Simulation summary

| Crystal | Space group | Theory | Remark | Result |
|---|---|---|---|---|
| MnInAs | No. 129 | r2SCAN | - | density 5.71 g/cm³; cohesive energy 3.05 eV/atom; states at Fermi level 0.20 per eV per atom |
| CrSiP2N6 | No. 8 | r2SCAN | the magnetic order is undecided | largest atomic moment 1.92 μB; magnetisation 0.26 T; size of the spin polarisation at Fermi level 100 %; lead of parallel spins over the best other order 3 meV per magnetic atom |
| Ag | - | PBE | - | formation energy 0.00 eV per atom |
| CrRuF7 | No. 11 | r2SCAN+U | - | volume 13.2 Å³ per atom |